Computed values

1. reaction Ru(C6H6)(chd)* → Ru(chd)* + C6H6* on Ru(0001) precovered with 5.0 O per nm², 1.59 nm² cell, chd: 1,3-cyclohexadiene: optB88-vdW//rev-vdW-DF2 (remark: the same calculation in rev-vdW-DF2 missed its lab check on clean surfaces' barriers; the clean surface's value is doubtful; DFT didn't follow the whole path; the saddle is mainly another motion than the bond's breaking) transition-state energy relative to that on the clean surface, both referenced to the gas phase 0.21 eV
2. reaction Mo(N(CH3)2)4* → Mo(N(CH3)2)3* + N(CH3)2* on Mo(110) precovered with 11.4 O per nm², supercell area of 1.75 nm²: RPBE//rev-vdW-DF2 (remark: the layer has a lower arrangement that the search missed; the saddle has no imaginary mode on a rigid slab; the layer rearranges into a higher form than its reference, and a lower one may exist; getting through the layer probably has a higher barrier; it binds differently on the clean surface) transition-state energy relative to that on the clean surface, both referenced to the gas phase 2.29 eV